First-principles data

With r2SCAN+SOC, we obtain for A15 trichromium silicide a density of states within about 0.4 eV of the Fermi energy of 0.648 states/eV per atom.
Calculations on Mo2TaW (Immm) with r2SCAN meta-GGA yield a lattice parameter a of 3.188 Å, a lattice parameter b of 4.524 Å, a cell parameter along the c axis of 8.992 Å, a ρ of 14.26 g/cm^3, a ⟨dNN⟩ of 2.741 Å and a minimum interatomic distance of 2.733 Å.
With r2SCAN+SOC, we obtain for AsFLaRh(101) (P4/nmm) (10.9 Å film) a vacuum work function of 2.55 eV.
Calculations on GePdSiTi2 (Pmc21) with PET-OMAD-S (machine-learned potential) yield an aggregate shear-wave velocity VS of 3.454 km s⁻¹ and a Debye temperature from elastic constants of 464.2 K.
Calculations on ordered Sn0.5Si0.5O2(010) (Cmmm) (12.9 Å film) with PBEsol+D3(BJ) (remark: doubtful: it includes the strain energy of another functional's geometry) yield a surface energy of 1.63 J m⁻².
Calculations on a neutral La-on-Pd antisite defect (LaPd) in La3Pd (Cmcm) (24-atom cell) with DFT (PBEsol) yield a density of states within about 0.4 eV of the Fermi energy of 1.268 states/eV per atom.
With HISS, we obtain for Sn replacing Ni (SnNi) (6-fold site) in GdNi7O12 (Im-3) (1 in 14) a total magnetic moment per cell of 28 μ_B and a maximum site-projected spin moment of 6.954 μ_B.
Calculations on a 2D sheet of PtSe8Sn2Zr (C2) (1 layer) with r2SCAN+rVV10 yield a ⟨dNN⟩ of 2.587 Å, a distance between the outermost atomic planes of 3.188 Å, a lattice parameter a of 6.458 Å and a lattice parameter b of 7.573 Å.
With DFT (PBEsol), we obtain for Se substituting for As (site 4 of 7) in In8PAs7 (Cm) (1 in 21) (remark: doubtful) a substitution energy E_sub of -0.21 eV.
With rev-vdW-DF2, we obtain for CuHf3(110) (P4/mmm) (6.6 Å film) a theoretical band-gap energy of 0.00 eV.
Calculations on Ni replacing Pd (NiPd) in L12 Pd3Sn (1 in 24) with DFT-LDA yield a total magnetic moment per cell of 0.004 μ_B and a maximum site-projected spin moment of 0.001 μ_B.
Calculations on Cd replacing La (CdLa) in T′-lanthanum cuprate (1 in 10) with HSE06 hybrid DFT yield a density of states within about 0.4 eV of the Fermi energy of 0.168 states/eV per atom.